First-principles data

r²SCAN predicts that Ge self-diffusion along the Σ9 (221)[1-10] symmetric tilt grain boundary in diamond-cubic Ge (Q = 0) (remark: not checked against measurements; a filled level lies in the conduction band, so the defect's own charge may not be the cell's) has a self-interstitial migration barrier along [1-10] (Ge) of 0.47 eV.